Computed values

According to PBEsol on HSE06 geometries, F<sub>C</sub>-As<sub>Si</sub> in 4H-carborundum (4H polytype, charge +1, spin 1/2, on the hexagonal site of Si and the quasi-cubic site of C, about C1 symmetry, nucleus: F with 2 Si at 1.77 Å, part of the defect, 2.59 Å from the atom with the most spin) has a spin density integrated over the atom's Voronoi cell of 0.059 electrons.

According to r²SCAN on HSE06 geometries, Al on Hf's site next to Y on Hf's site in HfO2 in Pca21 (charge -1, spin 1/2, about C1 symmetry, nucleus: Y with 7 O at 2.13 to 2.56 Å, part of the defect, 2.56 Å from the atom with the most spin) (remark: this charge is never the stable one; the electron may be partly the host's own) has a spin density integrated over the atom's Voronoi cell of 0.001 electrons.

At the r²SCAN on HSE06 geometries level, P<sub>N</sub>-Cd<sub>Ga</sub> in wurtzite gallium mononitride (charge 0, spin 1/2, about Cs symmetry, nucleus: P with 3 Ga at 2.22 to 2.23 Å and 1 Cd at 2.42 Å, part of the defect and with the most spin) shows a spin density integrated over the atom's Voronoi cell of 0.453 electrons.

According to PBEsol on HSE06 geometries, B on Si's site next to Si on Hf's site in HfSiO4 in I41/amd (charge 0, spin 1/2, about C1 symmetry, nucleus: Si with 4 O at 1.57 to 1.67 Å, 3.25 Å from the atom with the most spin) (remark: a lower, rearranged state exists) has a spin density integrated over the atom's Voronoi cell of 0.001 electrons.